- Ta4WTe10 in Cm, Bi substituting for Te (site 5 of 10), 1 in 30: HSE DOS near E_F (about ±0.4 eV) 0.471 states/eV per atom
- 3R-AlCuO2, ruthenium substituting for aluminum, 1 in 7: GGA-PBEsol ΔE_sub 6.37 eV
- Mn3Ru3V2 in R3m, cobalt substituting for ruthenium (site 2 of 3), 1 in 12: GGA-PBEsol (remark: doubtful) DOS near E_F (about ±0.4 eV) 0.872 states/eV per atom, spin polarization near the Fermi level 51.72 %, total spin magnetic moment of the cell 27.48 μB, largest local spin magnetic moment μ_spin 2.986 μB
- F3Ir2O2, (001)-cut slab, about 11 Å thick (on the ordered crystal's own axes), with Cl for the outermost F: HSE largest local spin magnetic moment μ_spin 0.920 μB
- NSc2Sn2Ti2(001) surface in I4/mmm, 14.7 Å film: GGA-PBEsol DOS near E_F (about ±0.2 eV) 0.715 states/eV per atom
- Rb2CaZn2Se4 in C2/m, (010) surface, 6.2 Å film: LDA (remark: doubtful: it includes the strain energy of another functional's geometry) surface energy 0.64 J m-2
- Ba2CuGa7 in Cmm2: AM05 (remark: doubtful) DOS near E_F (about ±0.4 eV) 0.345 states/eV per atom
- BaMg11Zn in C2/m, neutral magnesium interstitial, 52-atom cell, from the pure elements: optB88-vdW (remark: doubtful: it includes the strain energy of another functional's geometry) defect formation enthalpy ΔH_f 1.19 eV
- AgAs2(001) surface in P2_1/c, 11.6 Å film: sX-LDA IP 5.21 eV
- MoTa7 in Im-3m, neutral tantalum monovacancy (next to 8 Ta), 32-atom cell, Ta-rich: r²SCAN defect formation enthalpy ΔH_f 2.96 eV
- MnIr2Al3 in P4/mmm, (101) surface, 11.2 Å film: HSE theoretical energy gap 0.00 eV
- CScSnZr(11-20) surface in P6_3mc, 8.3 Å film: r2SCAN+SOC work function 3.30 eV